Computed values

crystal, case, theory, remark, result
a-InGaZnO (In:Ga:Zn = 3:1:1), "O atom (of a hydroxyl; neighbours Ga at 1.85 Å (which has 4 O), In at 2.10 Å (5 O); H at 0.997 Å; 1.0 Å from the defect) at interstitial H (charge -1; as a hydroxyl; nearest metals Ga at 2.5 Å, In at 2.7 Å, In at 3.0 Å, In at 3.0 Å and In at 3.3 Å)", HSE06 on r²SCAN geometries, "such values missed their lab check; a learned potential made the glass; it may ionize in a larger cell; metals trap two of the electrons, and in HSE06 such forms are almost never as stable as charge +1; includes a lasting rearrangement of the glass", C_Q(¹⁷O) 7.64 MHz; asymmetry parameter η of the electric field gradient tensor 0.46
freestanding (101)-oriented nonpolar Pbcn HfO2 thin film with a thickness of 5 cation layers, "indexed with a = 4.9 Å, b = 5.7 Å, c = 5.2 Å, no adsorbates", r²SCAN+rVV10, not checked against measurements, "mean cation q_Bader (cation layer 1 from the surface, two-face average) 2.59 e; mean cation q_Bader (cation layer 2 from the surface, two-face average) 2.65 e; mean cation q_Bader (cation layer 3 from the surface, two-face average) 2.65 e"